Simulation summary

amorphous SrTiO3, reaction Sr-O + H2O → Sr-OH + H-O of one molecule with one Sr-O bond, at one 2.59 Å bond picked as typical, with the attacked Sr bonded to 7 O, and the leaving O to 1 Ti and 3 Sr at angles of 106°, 110° and 118° to the bond, with the molecule beside it, before it reacts
functional: r2SCAN+rVV10
remark: a learned potential made the glass; other bonds change too
distance from the attacked Sr to the leaving O: 2.57 Å
distance from the attacked Sr to the molecule's O: 2.95 Å
distance from the molecule's O to the transferred H: 0.99 Å
distance from the leaving O to the transferred H: 4.37 Å